Q: What does r²SCAN give for Ca₉In₄H (I4/m)?
A: The mean atoms-in-molecules (AIM) charge on Ca is 1.26 e, the mean atoms-in-molecules (AIM) charge on In is -2.61 e and the mean atoms-in-molecules (AIM) charge on H is -0.88 e.